Simulation summary

6R-CaSi2 in R-3m, (11-20) surface, 3.9 Å film by PBEsol => density of states within about 0.2 eV of the Fermi energy 0.471 states/eV per atom
ZrTaAlC in P-3m1, no. 164 by PBE => unit-cell parameter a 3.208 Å, c 14.24 Å
HfSnS2Se2 in Pm, no. 6 by PET-OMat-S+D3(BJ) (machine-learned potential) => volume 23.8 Å3/atom
InAlSTe2, I_Te (6-fold site) in a sheet, 12.5% I doping by PBEsol => density of states within about 0.4 eV of the Fermi energy 0.259 states/eV per atom
Sb2Te3, atomically thin sheet by HSE06@PBE => E_vac − E_CBM 4.02 eV
GeSi3C3Sn in Pm by PBE => formation energy from the elements 0.31 eV/atom
In4BrClI2 in Cm by PBEsol => electron effective mass 0.18 mₑ
GeSiN2O in Cm, no. 8 by PBEsol => calculated widest gap in the density of states around EF 3.554 eV, calculated electronic gap between occupied and empty levels 3.554 eV
corundum-type In2S3 (10-11) surface, 5.5 Å thin film by PET-MAD-S 1.6 (machine-learned potential) => surface energy σ 0.40 J/m²
Sc2InGaO6 in R3, no. 146 by RPBE (remark: doubtful: it includes the strain energy of another functional's geometry) => formation energy from the elements -2.38 eV/atom
NbIrSi (001) surface in Pnma, no. 62, 7.3 Å thin film by PBEsol => work function Φ 4.53 eV
Si3C2Ge in P3m1, no. 156, As_Ge, 1-in-4 replacement by PBE+D3(BJ) (remark: doubtful) => energy of substitution 1.33 eV
Ni2STe in R3m, no. 160, atomically thin sheet, thickness of 4 layers by PBE+D3(BJ) (remark: doubtful) => work function Φ 5.06 eV
CuGaTe2 in R-3m, (11-20) surface, 8.1 Å film by RPBE (remark: doubtful: it includes the strain energy of another functional's geometry) => surface energy σ 0.15 J/m²
Hg2P3Cl (001) surface in C2/c, no. 15, 11.2 Å thin film by PBEsol => ionization potential 5.15 eV
InAsSb2Se2Te4 in Imm2, no. 44 by PET-OMAD-S (machine-learned potential) => formation energy from the elements -0.03 eV/atom
PtPdGeSi in Pm by PET-OMat-S (machine-learned potential) => Hill-averaged shear modulus GH 52.44 GPa, Hill Young's modulus EH 139.8 GPa, VRH Poisson's ratio 0.333
ZrTiSi2 in Pmc21, no. 26, neutral V_Zr, relative to the pure elements, supercell of 32 atoms by PET-MAD-S 1.6 (machine-learned potential) => energy of formation 3.58 eV
Na3Ag2Cl5 in Immm by PBE (remark: doubtful: it includes the strain energy of another functional's geometry) => formation energy from the elements -1.28 eV/atom
BiInO3 in R32, no. 155, neutral Bi_In, relative to the pure elements, supercell of 30 atoms by PBEsol => energy of formation 0.89 eV
Ba2SrHg3 in P-3m1 by PBEsol => formation energy from the elements -0.58 eV/atom
In3AsSb2 (100) surface in I-4m2, no. 119, 4.6 Å thin film by PET-OMat-S (machine-learned potential) => surface energy σ 0.32 J/m²
NbWMo2Se8 in P-6m2, no. 187, neutral W_Mo, relative to the pure elements, supercell of 36 atoms by rev-vdW-DF2 => energy of formation 0.38 eV
MoSTe, atomically thin sheet by PBEsol => formation energy from the elements -0.60 eV/atom
Hf3Zr2S10 in C2/m, no. 12, atomically thin sheet, thickness of 2 layers by rev-vdW-DF2 => cleaving energy 0.33 J/m²
Y4SeSTe4 in Imm2, no. 44 by r2SCAN+D3(BJ) => calculated widest gap in the density of states around EF 0.991 eV, calculated electronic gap between occupied and empty levels 0.991 eV
Cd2Sn2AsP3 in C2, no. 5 by PBE => average distance from As to its 4 nearest neighbors 2.660 Å, average distance from P to its 4 nearest neighbors 2.577 Å
Ta2W2CN3 in P3m1 by PBEsol => unit-cell parameter a 2.911 Å, c 11.38 Å, mass density 15.59 g cm⁻³, mean nearest-neighbor separation 2.181 Å, shortest interatomic distance d_min 2.153 Å
Sn2Ge5Si in P3m1, no. 156, Sb_Si, 1-in-4 replacement by rev-vdW-DF2 (remark: doubtful: it includes the strain energy of another functional's geometry) => energy of substitution 0.24 eV
Hg3Zn3Se5Te in P3m1, no. 156 by PBEsol => elastic stiffness c33 103.8 GPa, elastic stiffness c44 14.73 GPa, VRH Poisson's ratio 0.355
Al4Ga2Se5S, atomically thin sheet by PBE0@PBE => E_vac − E_CBM 3.26 eV
alpha-Fe (001) surface, 4.2 Å thin film by r2SCAN+rVV10 (remark: doubtful: it includes the strain energy of another functional's geometry) => surface energy σ 2.73 J/m²; vs experiment: Fe (Im-3m): mean surface energy 1.95 J/m²